Ca2Pt7CuP3 (I-4m2), neutral H interstitial, 26-atom cell
functional: AM05
density of states within about 0.4 eV of the Fermi energy: 0.444 states/eV per atom

Zr3Ta2Ge3 (P63/mcm), neutral Ta vacancy, 32-atom cell
functional: HISS
density of states within about 0.4 eV of the Fermi energy: 0.376 states/eV per atom

MoP (P3m1), Lu substituting for Mo, 1-in-18 replacement
functional: DFT (PBEsol)
ΔE$_{sub}$: 0.0 eV

Li2Ba2PSb (P-6m2), (11-20) surface, 4.7 Å film
functional: SCAN+rVV10
theoretical VBM–CBM gap: 1.0 eV

RbNaHg$_{2}$Br$_{6}$ (R$\bar{3}$), (11$\bar{2}$0) surface plane, 3.6 Å thick film
functional: DFT (PBEsol)
remark: doubtful: the cells may differ in a second way, such as a distortion that only some of them made, so their differences needn't come from the stated change
CBM depth below vacuum: 3.5 eV

Ca4Ta4SO13 (Pmma), far pair
functional: hybrid DFT (HSE06)
theoretical largest E$_{g}$ near the Fermi energy: 2.348 eV
theoretical ε(lowest unoccupied) − ε(highest occupied): 2.348 eV
pair interaction energy (negative = attractive): 0.445 eV

Ta$_{2}$NbP (Cmcm), (010) surface plane, 9.6 Å thick film
functional: hybrid DFT (HSE06)
theoretical VBM–CBM gap: 0.0 eV

La$_{2}$FeZnO$_{6}$ (R$\bar{3}$), neutral O-site vacancy, calculated in a cell of 40 atoms
functional: DFT (PBEsol)
density of states within about 0.4 eV of the Fermi energy: 0.350 states/eV per atom
spin polarisation in the vicinity of the Fermi level: -81.28 %
total spin magnetic moment of the cell: 11.99 μB
maximum local spin moment: 3.705 μB